| formula | space group | functional | bulk modulus B [GPa] |
|---|---|---|---|
| LaAsSe | #62 | r2SCAN meta-GGA | 68 |
| LiPd2P | #225 | r2SCAN meta-GGA | 136 |
| Ca2CuO3 | #71 | r²SCAN+U | 125 |
| In5SnO6(OH)6 | #1 | r2SCAN meta-GGA | 136 |
| ordered AlSb0.5As0.5 | #115 | r²SCAN+rVV10 | 66 |
| Ni2FeO4 | #227 | r2SCAN meta-GGA | 206 |
| GdBiFe2O6 | #26 | r2SCAN meta-GGA | 182 |
| Mo2O5F2 | #42 | r2SCAN meta-GGA | 39 |
| LaZnAl3As4O | #156 | DFT (PBEsol) | 77 |
| MoGe2 | P6222 | r2SCAN meta-GGA | 177 |
| Sc3ReN4 | Pm-3m | DFT (PBEsol) | 256 |
| Fe3Al7N10 | R3m | r2SCAN meta-GGA | 197 |